Simulation summary

MACE-MPA-0 (machine-learned potential) gives an AgCu9(1 1 0) slab in Pmmm (8.3 Å thick) a specific surface energy of 1.10 J m⁻².
HSE12s predicts that a PPdTi(0 0 1) slab in Pnma (14.6 Å thick) (remark: doubtful: it includes the strain energy of another functional's geometry) has a specific surface energy of 1.78 J m⁻².
PET-OMat-S (machine-learned potential) predicts that a Mg4Se5Zn(11-20) slab in R3m (6.2 Å thick) has a specific surface energy of 0.43 J m⁻².
HSE06 hybrid DFT gives an Al3Ga2Sb5(1 0 0) slab in I-4m2 (6.5 Å thick) a specific surface energy of 0.62 J m⁻².
r2SCAN meta-GGA gives a Fe6Ni2PdPt(1 1 0) slab in P4mm (7.5 Å thick) a specific surface energy of 2.20 J m⁻².
MACE-MPA-0 (machine-learned potential) predicts that the (11-20) surface of LuBiO2 in R-3m (5.1 Å film) has a specific surface energy of 1.12 J m⁻².
HISS gives a Cu2Ti(1 0 0) slab in Cmcm (15.7 Å thick) (remark: doubtful: it includes the strain energy of another functional's geometry) a specific surface energy of 2.41 J m⁻².
WC predicts that a PdRu5Zr6(0 0 1) slab in Immm (20.7 Å thick) (remark: doubtful: it includes the strain energy of another functional's geometry) has a specific surface energy of 2.15 J m⁻².
r2SCAN meta-GGA gives a Hf2Sb(0 0 1) slab in I4/mmm (4.7 Å thick) a specific surface energy of 2.37 J m⁻².
HSE06 hybrid DFT gives an InMgNi2(10-10) slab in P63/mmc (7.4 Å thick) (remark: doubtful: it includes the strain energy of another functional's geometry) a specific surface energy of 1.63 J m⁻².
DFT (PBEsol) predicts that a Te2Ti6Zn(10-10) slab in P-62m (18.3 Å thick) has a specific surface energy of 1.48 J m⁻².
MS0 predicts that the (001) surface of YIr4Ga6 in I-42m (4.6 Å film) (remark: doubtful: it includes the strain energy of another functional's geometry) has a specific surface energy of 1.81 J m⁻².
DFT (PBEsol) gives a Co2NiSi5Ta(11-20) slab in P3m1 (3.8 Å thick) a specific surface energy of 2.07 J m⁻².
DFT (PBEsol) gives an AlPd3(1 0 1) slab in I4/mcm (6.7 Å thick) a specific surface energy of 1.70 J m⁻².
DFT-LDA gives a cation-ordered orthorhombic N2TiZn(0 1 0) slab (9.7 Å thick) (remark: doubtful: it includes the strain energy of another functional's geometry) a specific surface energy of 1.90 J m⁻².
PET-MAD-S 1.6 (machine-learned potential) predicts that a CGePb(11-20) slab in P-3m1 (7.7 Å thick) has a specific surface energy of 0.95 J m⁻².
r2SCAN meta-GGA predicts that a L10 IrTa(1 1 0) slab (6.0 Å thick) has a specific surface energy of 3.16 J m⁻².
WC predicts that the (11-20) surface of KAuCl2 in P63/mmc (7.4 Å film) (remark: doubtful: it includes the strain energy of another functional's geometry) has a specific surface energy of 0.13 J m⁻².
r2SCAN meta-GGA predicts that a Ta2W3(10-11) slab in R-3m (15.0 Å thick) has a specific surface energy of 3.71 J m⁻².
optB88-vdW gives a GaRhSr(1 0 0) slab in P4/nmm (13.1 Å thick) (remark: doubtful: it includes the strain energy of another functional's geometry) a specific surface energy of 1.07 J m⁻².
MACE-MPA-0 (machine-learned potential) gives a CoCu2Pt(1 1 0) slab in P4mm (3.8 Å thick) a specific surface energy of 1.72 J m⁻².
EAM (force field) predicts that the (110) surface of Pd5Ni in P4/mmm (7.7 Å film) has a specific surface energy of 1.63 J m⁻².
HSE06 hybrid DFT predicts that the (100) surface of AcHO2 in P21 (8.5 Å film) has a specific surface energy of 0.47 J m⁻².
r²SCAN+D3(BJ)-ATM predicts that the (11-20) surface of MgCdSTe in R3m (10.8 Å film) has a specific surface energy of 0.40 J m⁻².
PET-MAD-S 1.6 (machine-learned potential) gives an AgPdSr2(1 1 0) slab in Fm-3m (10.6 Å thick) a specific surface energy of 0.58 J m⁻².
DFT (PBEsol) predicts that a FeSi-type AlPt(0 0 1) slab (9.7 Å thick) has a specific surface energy of 1.65 J m⁻².
DFT (PBEsol) predicts that the (110) surface of Ta3Ru4Al in P4/mmm (4.3 Å film) has a specific surface energy of 2.48 J m⁻².
DFT-LDA gives the (110) surface of CrNiN2 in I-42d (6.1 Å film) (remark: doubtful: it includes the strain energy of another functional's geometry) a specific surface energy of 1.90 J m⁻².
HSE12s gives an AgAl2SiSr(0 1 0) slab in Imm2 (6.6 Å thick) (remark: doubtful: it includes the strain energy of another functional's geometry) a specific surface energy of 0.93 J m⁻².
HISS predicts that a GaSeZr(1 0 0) slab in P4/nmm (7.3 Å thick) (remark: doubtful: it includes the strain energy of another functional's geometry) has a specific surface energy of 1.44 J m⁻².
HSE06 hybrid DFT predicts that an AsGa2In2N3(0 1 0) slab in Cm (8.5 Å thick) (remark: doubtful: it includes the strain energy of another functional's geometry) has a specific surface energy of 0.46 J m⁻².
DFT (PBEsol) gives a FeS2Tl(1 0 0) slab in C2/m (15.1 Å thick) (remark: not the ground state; doubtful) a specific surface energy of 0.24 J m⁻².